First-principles data

compound  symmetry  case  theory  remark  result
CuPm$_6$S$_5$  C2/m  -  r²SCAN  -  ρ$_{calc}$ 6.45 g/cm^3; E$_{compound}$ − E$_{competing}$ phases -10 meV atom⁻¹; density of states at the Fermi level 0.38 per eV per atom
SrCaZn2As3  C2/m  (111) surface  r²SCAN  -  ionization energy 3.5 eV
monoclinic WCdSr$_2$O$_6$  -  -  the study of doping limits (r2SCAN, against HSE06's band edges)  -  n-type dopability limit below the conduction-band minimum (CBM) 1.14 eV; p-type dopability limit above the valence band edge 1.47 eV; minimum of the electron and hole doping limits 1.14 eV
Mn$_2$Th$_3$Ge$_7$  Cmmm  -  r²SCAN  -  shear modulus G 55 GPa; Young's modulus E 138 GPa
CaLa2Te3  P-3m1  -  r2SCAN+rVV10  -  {0001} Wulff area fraction 0.0 %
Cd$_4$TeSe$_3$  Pmm2  -  r2SCAN+rVV10  -  volume per atom 30 Å³ per atom
SnTiO$_4$  Cmmm  -  r2SCAN+rVV10  -  shear modulus G 108 GPa; Young's modulus E 279 GPa
In$_4$CuNa  Cmcm  -  r²SCAN  -  shear modulus G 25 GPa; Young's modulus E 63 GPa
InP$_3$O$_9$  P-1  -  HSE06  -  magnetic moment 0.0 Bohr magnetons per atom
Zr$_7$Sr$_2$O$_{16}$  R-3  -  r2SCAN0  -  ε(0) 18
LaZn3In  I4mm  (110) surface  r²SCAN  on (110), N next to La and Zn, H to In and La  ΔE‡_diss from NH$_3$(g) (r²SCAN) 0.35 eV; dissociation barrier of adsorbed NH$_3$ (r2SCAN) 1.30 eV; E$_{TS}$(NH$_3$ dissociation, r²SCAN) 0.352 eV; dissociative chemisorption energy of NH$_3$ with fragments on neighbouring sites at the r²SCAN level -0.84 eV
Bi$_2$CdSr  P4/nmm  -  r2SCAN+rVV10  -  volume per atom 31 Å³ per atom